First-principles data

a periodic (111) heterostructure of alternating SrTiO3 and LaScO3 perovskite layers (alternating 1 and 1 cation planes, zero stress) was studied in DFT-LDA (remark: not checked against measurements), where its energy relative to 0.5 perovskite SrTiO3 + 0.5 perovskite LaScO3 equals 11.9 meV per formula unit.

Within HSE06 on r2SCAN+rVV10 geometries, perovskite SrTiO3 with 4 La for Sr and 4 Sc for Ti in 8 formula units (one quasi-random cell, stress-free) (remark: not checked against measurements) is found to have an energy relative to 0.5 perovskite SrTiO3 + 0.5 perovskite LaScO3 of 67.4 meV per formula unit.